Calculated properties

1. calcium bismuth scandium oxide Ca$_2$BiScO$_6$ in P2$_1$/c: r²SCAN (remark: without LO-TO splitting) highest phonon wavenumber at q = 0 (without LO–TO splitting) 678 cm^-1